Computed values

Q: What does GGA-PBEsol give for RuRh2 (#164)?
A: The V/N is 13.5 Å^3/atom.

Q: What does r²SCAN give for Zr3Pt3ZnGa2 (Amm2)?
A: The V/N is 17.5 Å^3/atom.

Task: estimate the r²SCAN+D3(BJ) result for Hg3InGa2Te3I3 (P31m).
Answer: V/N 34.5 Å^3/atom

Task: estimate the GGA-PBEsol result for K4NaAt5 (#166).
Answer: V/N 44.1 Å^3/atom

Task: estimate the GGA-PBEsol result for CoCuAl5 (R3m).
Answer: V/N 14.1 Å^3/atom

Q: What does r²SCAN give for TlO3Cl (#160)?
A: The V/N is 16.9 Å^3/atom.

Task: estimate the SOGGA result for Ni3Cd4 (#139).
Answer: V/N 15.1 Å^3/atom

Task: estimate the r²SCAN result for MoIr4Rh2Ga (#123).
Answer: V/N 14.1 Å^3/atom